Calculated properties

Al2AsBeSbTe [P3m1]
functional: r²SCAN+rVV10
volume: 24.8 Å³/atom

FeGa3O6 [Ia-3]
functional: r²SCAN+U
volume: 10.1 Å³/atom

Ge16Hf15 [Cm]
functional: GGA-PBEsol
volume: 18.2 Å³/atom

AsCs2GaS [C2/m]
functional: HSE06+D3
volume: 32.2 Å³/atom

Ta9W [Cmmm]
functional: r²SCAN+rVV10
volume: 18.0 Å³/atom

Cu2KRbTe2 [P2/m]
functional: r²SCAN
volume: 31.4 Å³/atom

Ge3Rh2Te3 [P-1]
functional: r²SCAN+rVV10
volume: 22.7 Å³/atom

GeSc2SeSi2Zr2 [Cmcm]
functional: r²SCAN
volume: 18.6 Å³/atom

O5Pb3Si [P2_1]
functional: r²SCAN
volume: 16.4 Å³/atom

Ag2Ba5F5Li3Te5 [P-4]
functional: HSE
volume: 24.9 Å³/atom

C6Sc6Sn2W3 [P-31m]
functional: r²SCAN
volume: 15.3 Å³/atom

SSiTi [P4/nmm]
functional: GGA-PBEsol
volume: 14.4 Å³/atom